Nb5CrMn4 (P4/mmm), -3% biaxial strain in the (001) plane | PBEsol | net moment 0.00 μB/atom
Pd₆FeSb (P4/mmm, no. 123), +3% biaxial strain in the (001) plane, other dimensions held | LDA | net moment 0.56 μB/atom
Al₄NiCoAg₂ (P4mm, no. 99) | PBEsol+SOC | net moment 0.06 μB/atom
U₂O₂Cl₅ (Cmmm, no. 65) | r2SCAN | net moment 0.33 μB/atom
ZnRuMnMo (F4̄3m, no. 216), on the lattice of MoMnFeZn | TM | net moment 0.22 μB/atom
Al₆Co₅Pt (Cmmm, no. 65), at 4 GPa | PBEsol | net moment 0.11 μB/atom
Co₂Ge (P6̄2m, no. 189) | r²SCAN-L | net moment 0.72 μB/atom
AlCr₂YO₆ (R3, no. 146), R3 order with 62% unlike pairs | PBEsol (remark: not the ground state) | net moment 0.60 μB/atom
SnNiErLi (F4̄3m, no. 216) | HSE06 | net moment 0.75 μB/atom
B19 AuTi | LDA+SOC | net moment 0.21 μB/atom
Co₇Mn (Fm3̄m, no. 225) | LAK | net moment 1.97 μB/atom
V2FeCu5 (P-4m2) | LDA | net moment 0.09 μB/atom